A (010)-oriented surface of Al2PN in Cm (5.2 Å thick) was studied in PBEsol+D3, where its electron affinity (EA) equals 3.77 eV.
The (100) surface of Cs2MoOCl5 in I4mm (3.6 Å film) was studied in DFT (LDA), where its electron affinity (EA) equals 4.36 eV.
A (100)-oriented surface of GdAlO3 perovskite in Pnma (8.0 Å thick) was studied in DFT (r2SCAN), where its electron affinity (EA) equals 2.58 eV.
Within TASK, a sheet of GeSe (remark: doubtful) is found to have an electron affinity (EA) of 2.64 eV.
A (10-10)-oriented surface of scandium aluminum nitride (ScAl5N6) in P31m (14.3 Å thick) was studied in optB86b-vdW, where its electron affinity (EA) equals 3.02 eV.
A (10-10)-oriented surface of scandium gallium oxide (ScGaO3) in P6_3/mmc (11.4 Å thick) was studied in r²SCAN+rVV10, where its electron affinity (EA) equals 3.34 eV.
Within r²SCAN+D4, a sheet of Ga6Te4SeS in Cm (2L) (remark: doubtful) is found to have an electron affinity (EA) of 3.78 eV.
A (100)-oriented surface of sodium magnesium aluminum sulfide (NaMg2AlS4) in I-42m (9.0 Å thick) was studied in hybrid DFT (HSE06), where its electron affinity (EA) equals 3.61 eV.
A (110)-oriented surface of nickel molybdenum oxide (NiMoO4) in Cmcm (14.1 Å thick) was studied in HISS, where its electron affinity (EA) equals 2.99 eV.
Within hybrid DFT (HSE06), the (110) surface of AuSnInSe3 in Cmcm (11.5 Å film) is found to have an electron affinity (EA) of 4.68 eV.
Within DFT (LDA), a (010)-oriented surface of RhAsS in Pca2_1 (17.3 Å thick) is found to have an electron affinity (EA) of 4.89 eV.
Within hybrid DFT (HSE06), a (11-20)-oriented surface of lithium magnesium hydride (LiMgH3) in R-3 (5.0 Å thick) is found to have an electron affinity (EA) of 1.73 eV.
A (10-10)-oriented surface of rubidium vanadium bromide (RbVBr3) in P6_3/mmc (19.0 Å thick) was studied in DFT-PBEsol, where its electron affinity (EA) equals 2.47 eV.
A (010)-oriented surface of Ga2SeTe2 in Cc (7.0 Å thick) was studied in DFT-PBEsol, where its electron affinity (EA) equals 3.90 eV.
A (010)-oriented surface of Ge2Sb2SeTe4 in Cm (11.8 Å thick) was studied in hybrid DFT (HSE06), where its electron affinity (EA) equals 3.81 eV.
Within MS0, the (100) surface of MgCdZn3Te5 in Imm2 (4.4 Å film) is found to have an electron affinity (EA) of 3.17 eV.